{"formula": "gas-phase fragmentation of MoO2(OH)2⁺ to O⁺ and neutral MoO(OH)2", "xc": "ωB97M-V//ωB97X-D3(BJ)", "remark": "not checked against measurements; a ground state's spin is unsure", "dissociation energy at 0 K [eV]": 9.24}